DFT results

Compound	System	Theory	Result
molybdenum(IV) sulfide (MoS2)	sulfur recoil atom, 2H polytype, bonded to 3 Mo, 150-atom cell at 0 K, at r2SCAN+rVV10's lattice, kicked about 3° off the line of one of its bonds, away from that neighbour, 98° from pointing at a bonded neighbour, 133° from the c axis, on a line that passes 0.2 Å from the S atom 4.8 Å ahead, one trajectory after a recoil of 9.09 eV	r²SCAN molecular dynamics	PKA displacement magnitude Δr(t = 445.94 fs) 4.06 Å
hafnium dioxide (HfO2)	oxygen recoil atom, monoclinic baddeleyite structure, axes a < b < c, β = 99°, bonded to 3 Hf, 192-atom cell at 0 K, kicked along [0.56 1 0.7], 55° from pointing at a bonded neighbour, on a line that passes 0.8 Å from the O atom 2.7 Å ahead, one trajectory after a recoil of 35.7 eV	r²SCAN molecular dynamics	PKA displacement magnitude Δr(t = 27.45 fs) 3.71 Å; PKA displacement magnitude Δr(t = 41.53 fs) 4.57 Å; PKA displacement magnitude Δr(t = 62.5 fs) 5.81 Å; PKA displacement magnitude Δr(t = 93.56 fs) 6.20 Å; PKA displacement magnitude Δr(t = 140.06 fs) 6.34 Å; PKA displacement magnitude Δr(t = 208.1 fs) 6.18 Å